Simulation summary

ZrV₂H (zirconium vanadium hydride) (space group C2, no. 5) by r²SCAN -> total magnetic moment per atom 0.0 μB per atom
LaHfNbO₅ (lanthanum hafnium niobium oxide) (space group P2/c, no. 13) by r²SCAN -> total magnetic moment per atom 0.0 μB per atom